IrLa4Se2S (P2/m, no. 10) was studied in r²SCAN-L, where its electronic density of states near the Fermi level (within about 0.4 eV) equals 0.684 states/eV per atom.

Within DFT-r2SCAN, bromine at the selenium position (4-fold site) in CuScBaSe3 (Cmcm, no. 63) (1-in-18 replacement) is found to have a calculated largest gap near EF of 1.045 eV and a calculated E_LUMO − E_HOMO of 0.000 eV.

Germanium at the gallium position in GaZn2 (I4/mmm, no. 139) (1-in-9 replacement) was studied in DFT-PBEsol (remark: doubtful), where its substitutional energy equals 0.46 eV.

A neutral Fe vacancy in FeNi2GeO6 (R3) (40-atom cell) was studied in DFT-PBEsol, where its electronic density of states near the Fermi level (within about 0.4 eV) equals 0.401 states/eV per atom, its spin polarization near the Fermi level equals -28.02 %, its net spin magnetic moment per cell equals 21.98 μB and its largest local magnetic moment (spin contribution) equals 3.692 μB.

Within DFT-PBEsol, a neutral Fe-on-Ni antisite (site 1 of 2) in FeCo8Ni3 (P-31m) (36-atom cell) is found to have an electronic density of states near the Fermi level (within about 0.4 eV) of 1.069 states/eV per atom, a spin polarization near the Fermi level of -53.05 %, a net spin magnetic moment per cell of 54.11 μB and a largest local magnetic moment (spin contribution) of 2.561 μB.

Within DFT-HSE06, a neutral H interstitial in Ti6TaAlC4 (P-6m2) (48-atom cell, from the pure elements) (remark: doubtful: it includes the strain energy of another functional's geometry) is found to have an E_f of -0.89 eV.

InFe2Hf3 (P4/mmm, no. 123) was studied in mBEEF, where its electronic density of states near the Fermi level (within about 0.2 eV) equals 0.510 states/eV per atom.

AlNi5(10-10) surface (P-62m, no. 189) (t_film = 11.2 Å) was studied in DFT-PBEsol, where its electron work function equals 4.71 eV.

CuTaGe (Pnma, no. 62) was studied in BEEF-vdW, where its electronic density of states near the Fermi level (within about 0.4 eV) equals 0.248 states/eV per atom.

Antimony at the tellurium position in Hf3S5Te (P3m1, no. 156) (1-in-4 replacement) was studied in MACE-MPA-0 (machine-learned potential) (remark: doubtful: it includes the strain energy of another functional's geometry), where its substitutional energy equals 1.23 eV.

A neutral selenium interstitial in Pt2TiTa2Se10 (P1, no. 1) (30-atom supercell) was studied in DFT (LDA), where its electronic density of states near the Fermi level (within about 0.4 eV) equals 0.345 states/eV per atom.

Within DFT (LDA), bismuth at the tin position in TiSnO3 (Pm, no. 6) (1-in-6 replacement) (remark: doubtful) is found to have a net spin magnetic moment per cell of 0.000 μB and a largest local magnetic moment (spin contribution) of 0.000 μB.

Sulfur at the tellurium position (site 2 of 2) in ScTe (P63/mmc, no. 194) (dopant: S, 6.25%) was studied in DFT-r2SCAN (remark: doubtful: the average over energy may be far from the value at the Fermi level itself, and can even change the other way), where its electronic density of states near the Fermi level (within about 0.4 eV) equals 0.665 states/eV per atom.

MnYCsBr6(11-20) surface (P312, no. 149) (t_film = 10.5 Å) was studied in DFT-PBEsol, where its largest local magnetic moment (spin contribution) equals 4.454 μB.

Cu4MnS5 (I-4, no. 82) was studied in DFT-PBEsol, where its electronic density of states near the Fermi level (within about 0.2 eV) equals 0.448 states/eV per atom, its spin polarization near the Fermi level equals 38.15 %, its Voigt–Reuss–Hill shear modulus equals 23.83 GPa, its E_VRH equals 66.01 GPa, its elastic constant C11 equals 123.0 GPa and its elastic constant C12 equals 78.76 GPa.

Nitrogen at the sulfur position (next to 1 Cu and 3 Ti) in CrTi3Cu2S8 (R-3m, no. 166) (1-in-16 replacement) was studied in r²SCAN+rVV10 (remark: not the ground state), where its electronic density of states near the Fermi level (within about 0.4 eV) equals 0.271 states/eV per atom and its largest local magnetic moment (spin contribution) equals 2.774 μB.